Computed values

KInS2 (space group R-3m), (11-20) surface, 7.9 Å film by r2SCAN+rVV10 -> ionization potential (IP) 5.47 eV
trigonal MoTaS₂Se₂ (space group P3m1), arsenic-for-sulfur substitution (next to 3 Ta), on 1 of 8 sublattice sites by DFT (PBE) -> N(E) within ~0.4 eV of EF 0.370 states/eV per atom
Ga3BAs4 (space group P-43m) by r2SCAN meta-GGA -> harmonic average of the effective mass of holes over crystal directions 0.172 m_0, ΔE_mix vs. F4̄3m BAs and F4̄3m GaAs 119.4 meV/atom
monoclinic GeSiO₄ (space group P2₁) by SevenNet-l3i5 (machine-learned potential) -> formation energy per atom -2.20 eV/atom
tetragonal Fe₂CoMn (space group P4/mmm), (110) facet, 3.9 Å thick film by DFT (PBEsol) -> N(E) within ~0.2 eV of EF 1.425 states/eV per atom, spin polarization near EF -35.87 %, largest on-site spin moment 2.916 μ_B
hexagonal Ga₂SeS (space group P6₃mc), two-dimensional (2D) nanosheet, number of layers: 4 by HSE06@PBE -> calculated energy band gap 1.99 eV
monoclinic NbSnS₂Se₂ (space group Pm), two-dimensional (2D) nanosheet, 1-layer-thick film by PBE+D3(BJ) -> vacuum work function 5.37 eV
tetragonal CoNiAl₂ (space group P4/mmm), (110) facet, 8.2 Å thick film by DFT (PBEsol) (remark: doubtful: it includes the strain energy of another functional's geometry) -> surface formation energy 2.16 J m⁻²
rhombohedral Ge₃Si₃N₈ (space group R3̄m), neutral nitrogen vacancy (next to 1 Ge and 3 Si), pure-element reservoirs, 28-atom supercell by PBE+D3(BJ) (remark: doubtful: it includes the strain energy of another functional's geometry) -> formation enthalpy 3.97 eV
Ag2AlInTe4 (space group C2) by MS2 (remark: doubtful: it includes the strain energy of another functional's geometry) -> ΔE_mix vs. I4̄2d AgInTe₂ and I4̄2d AgAlTe₂ 1.222 meV/atom
trigonal NbSnS₄ (space group P3̄m1), tellurium-for-sulfur substitution (next to 3 Nb), on 1 of 16 sublattice sites by PBE+D3(BJ) -> substitution energy 0.96 eV
scheelite-type zirconium germanate, (001) facet, 10.7 Å thick film by rigid-ion Morse (force field) -> surface formation energy 1.44 J m⁻²
hexagonal NbMoS₂Se₂ (space group P6̄m2) by r2SCAN+rVV10 (remark: doubtful) -> N(E) within ~0.4 eV of EF 0.406 states/eV per atom
β-GaAlO₃, (001) facet, 22.0 Å thick film by DFT-LDA -> avg. NN distance rNN 1.830 Å, distance between the top and bottom atomic planes of the slab 20.67 Å, shortest interatomic distance 1.800 Å
trigonal NbMoAl₁₀ (space group P312), neutral aluminum vacancy (site 5 of 5), 36-atom simulation cell by WC -> N(E) within ~0.4 eV of EF 0.507 states/eV per atom
orthorhombic W₃Mo (space group Cmmm), (010) facet, 6.7 Å thick film by r2SCAN meta-GGA -> vacuum work function 4.87 eV